Compound  Case  Functional  Remark  log10 of the equilibrium site occupancy (fraction of sites) by the intact molecule at 250 °C, neglecting reactions
amorphous SiO2 with a methylated surface, used as a model of SiOCH, having 2.8 Si-CH3 and 1.4 OH per square nanometer  bis(ethylcyclopentadienyl)ruthenium adsorbed on a full inhibitor layer of butyltrihydroxysilane (bound by Si(nBu)(OH)3 → SiC4H11O3* + H*; 2.8 per nm²), less one molecule per cell,, 1.45 nm² slab cell, gas phase at 10 Pa  transition-state theory on optB88-vdW//r2SCAN+rVV10  not checked against measurements; one patch of a glass that a learned potential made; the slab may have a lower form; with estimated vibrations  -3.7